Crystal; Symmetry; Case; Functional; Remark; Result
Co₂NiTi; #123; -; SevenNet-l3i5 (machine-learned potential); doubtful: it relaxed to a cell whose proportions differ from the given one's by over 8%; "elastic constant C44 87.31 GPa; Poisson's ratio (Hill average) 0.338; longitudinal speed of sound in a polycrystal 5.674 km/s; transverse speed of sound in a polycrystal 2.809 km/s; elastic Debye temperature 414.2 K"
ZnHgCd₄S₆; #156; -; PET-OMAD-S (machine-learned potential); -; "elastic constant C44 15.16 GPa; Poisson's ratio (Hill average) 0.371; longitudinal speed of sound in a polycrystal 3.999 km/s; transverse speed of sound in a polycrystal 1.812 km/s; elastic Debye temperature 211.1 K"
La3Ta2N5O2; I4/mmm; -; MACE-MPA-0 (machine-learned potential); -; "elastic constant C44 71.03 GPa; Poisson's ratio (Hill average) 0.301; longitudinal speed of sound in a polycrystal 5.900 km/s; transverse speed of sound in a polycrystal 3.150 km/s; elastic Debye temperature 430.4 K"
MgPo; #216; -; DFT-HSE06; -; "elastic constant C44 15.64 GPa; Poisson's ratio (Hill average) 0.341; longitudinal speed of sound in a polycrystal 2.989 km/s; transverse speed of sound in a polycrystal 1.467 km/s; elastic Debye temperature 147.4 K"
PbAg₄; #166; -; MACE-MPA-0 (machine-learned potential); -; "elastic constant C44 14.09 GPa; Poisson's ratio (Hill average) 0.380; longitudinal speed of sound in a polycrystal 2.692 km/s; transverse speed of sound in a polycrystal 1.185 km/s; elastic Debye temperature 144.6 K"
TaNbWMo; F-43m; -; DFT-PBEsol; -; "elastic constant C44 70.23 GPa; Poisson's ratio (Hill average) 0.346; longitudinal speed of sound in a polycrystal 5.091 km/s; transverse speed of sound in a polycrystal 2.468 km/s; elastic Debye temperature 324.9 K"
ordered IrPSe₀.₇₅S₀.₂₅; #146; -; PET-OMat-S (machine-learned potential); -; "elastic constant C44 137.3 GPa; Poisson's ratio (Hill average) 0.228; longitudinal speed of sound in a polycrystal 5.841 km/s; transverse speed of sound in a polycrystal 3.469 km/s; elastic Debye temperature 450.2 K"
Ni₂YMg; #194; -; MACE-MPA-0 (machine-learned potential); -; "elastic constant C44 37.79 GPa; Poisson's ratio (Hill average) 0.328; longitudinal speed of sound in a polycrystal 4.732 km/s; transverse speed of sound in a polycrystal 2.397 km/s; elastic Debye temperature 308.4 K"
MnCs₃Cl₅; #140; -; HISS; -; "elastic constant C44 9.30 GPa; largest spin moment on one atom 4.507 μB; Poisson's ratio (Hill average) 0.261; longitudinal speed of sound in a polycrystal 2.518 km/s; transverse speed of sound in a polycrystal 1.433 km/s; elastic Debye temperature 143.9 K"
MgB2S4; I4/m; -; SevenNet-l3i5 (machine-learned potential); -; "elastic constant C44 16.07 GPa; Poisson's ratio (Hill average) 0.211; longitudinal speed of sound in a polycrystal 4.976 km/s; transverse speed of sound in a polycrystal 3.013 km/s; elastic Debye temperature 383.2 K"
Mn₅Hf₄Y; #123; -; PET-OMat-S (machine-learned potential); -; "elastic constant C44 43.99 GPa; Poisson's ratio (Hill average) 0.280; longitudinal speed of sound in a polycrystal 3.803 km/s; transverse speed of sound in a polycrystal 2.104 km/s; elastic Debye temperature 273.3 K"
Co2Pd2Mn; I4mm; -; PET-OMat-S (machine-learned potential); -; "elastic constant C44 89.68 GPa; Poisson's ratio (Hill average) 0.331; longitudinal speed of sound in a polycrystal 4.967 km/s; transverse speed of sound in a polycrystal 2.499 km/s; elastic Debye temperature 352.3 K"
ordered In₀.₈Ga₀.₂As; #82; in the In₄GaP₅ lattice; PET-OMat-S (machine-learned potential); -; "elastic constant C44 34.76 GPa; Poisson's ratio (Hill average) 0.369; longitudinal speed of sound in a polycrystal 4.470 km/s; transverse speed of sound in a polycrystal 2.033 km/s; elastic Debye temperature 232.8 K"
NiRu₄Co₅; #156; -; MACE-MPA-0 (machine-learned potential); -; "elastic constant C44 96.86 GPa; Poisson's ratio (Hill average) 0.274; longitudinal speed of sound in a polycrystal 6.042 km/s; transverse speed of sound in a polycrystal 3.372 km/s; elastic Debye temperature 484.4 K"
SnZnF₆; #148; -; PET-MAD-S 1.6 (machine-learned potential); -; "elastic constant C44 41.90 GPa; Poisson's ratio (Hill average) 0.124; longitudinal speed of sound in a polycrystal 3.725 km/s; transverse speed of sound in a polycrystal 2.440 km/s; elastic Debye temperature 337.1 K"
Na2ThAs2; P-3m1; -; MACE-MPA-0 (machine-learned potential); -; "elastic constant C44 27.83 GPa; Poisson's ratio (Hill average) 0.275; longitudinal speed of sound in a polycrystal 3.889 km/s; transverse speed of sound in a polycrystal 2.167 km/s; elastic Debye temperature 240.3 K"
CuAgNa₂Te₂; #187; -; SevenNet-0 (machine-learned potential); -; "elastic constant C44 5.38 GPa; Poisson's ratio (Hill average) 0.362; longitudinal speed of sound in a polycrystal 3.073 km/s; transverse speed of sound in a polycrystal 1.430 km/s; elastic Debye temperature 160.9 K"
PtNb; #129; -; SevenNet-l3i5 (machine-learned potential); -; "elastic constant C44 31.29 GPa; Poisson's ratio (Hill average) 0.443"
ZnNiFeTi; #216; in the TiFeNiAl lattice; DFT-PBEsol; -; "elastic constant C44 104.8 GPa; largest spin moment on one atom 0.000 μB; Poisson's ratio (Hill average) 0.303; longitudinal speed of sound in a polycrystal 6.072 km/s; transverse speed of sound in a polycrystal 3.226 km/s; elastic Debye temperature 467.7 K"
ordered Sn₀.₈Ge₀.₂Te; #79; -; PET-OMAD-S (machine-learned potential); -; "elastic constant C44 7.25 GPa; Poisson's ratio (Hill average) 0.272"
Fe₄WV₅; #123; -; rVV10; -; "elastic constant C44 65.35 GPa; largest spin moment on one atom 1.050 μB; magnetocrystalline anisotropy (positive for an easy axis) -0.002 meV/atom; magnetocrystalline anisotropy per volume (positive for an easy axis) -0.028 MJ/m³; orbital moment of the most magnetic element 0.023 μB; Poisson's ratio (Hill average) 0.350"
AlHf₄C₂Se; #187; -; PET-MAD-S 1.6 (machine-learned potential); -; "elastic constant C44 126.1 GPa; Poisson's ratio (Hill average) 0.181; longitudinal speed of sound in a polycrystal 5.170 km/s; transverse speed of sound in a polycrystal 3.227 km/s; elastic Debye temperature 419.3 K"
Al₂NiB₂; #127; -; DFT-r2SCAN; -; "elastic constant C44 78.32 GPa; Poisson's ratio (Hill average) 0.250; longitudinal speed of sound in a polycrystal 8.691 km/s; transverse speed of sound in a polycrystal 5.019 km/s; elastic Debye temperature 779.6 K"
Rb₂Sn₂PBi; #156; -; DFT-PBEsol; -; "elastic constant C44 14.91 GPa; Poisson's ratio (Hill average) 0.293; longitudinal speed of sound in a polycrystal 2.807 km/s; transverse speed of sound in a polycrystal 1.518 km/s; elastic Debye temperature 154.0 K"